DFT results

amorphous SiO2 with 4.1 OH per nm², reaction C2H6ClOSi* + H* → C2H7ClOSi at a full inhibitor layer of dichlorodimethylsilane (bound by SiMe2Cl2 + H* → SiC2H6Cl* + HCl; 2.8 per nm²), 1.45 nm² cell; transition-state theory on optB88-vdW//r²SCAN+rVV10 (remark: r2SCAN+rVV10 missed its lab check on layers' densities and losses; one patch of a glass that a learned potential made; the loss may only thin the layer; the slab has a lower form); log10 of the net turnover frequency in s⁻¹ at 150 °C, neglecting competing reactions -10.3; log10 of the net turnover frequency in s⁻¹ at 250 °C, neglecting competing reactions -4.9; log10 of the net turnover frequency in s⁻¹ at 350 °C, neglecting competing reactions -1.7; log10 of the net turnover frequency in s⁻¹ at 450 °C, neglecting competing reactions 0.3